| crystal | symmetry | case | theory | result |
|---|---|---|---|---|
| A15 trichromium silicide(1 1 0) surface | - | a half-occupied layer of Cr termination above Cr and Si | r2SCAN meta-GGA | moment within spheres of topmost atoms (Cr) 2.77 μB |
| monoclinic IrSb₂(0 0 1) surface | No. 14 | Sb termination above Sb and Ir | r2SCAN meta-GGA | work function 4.6 eV |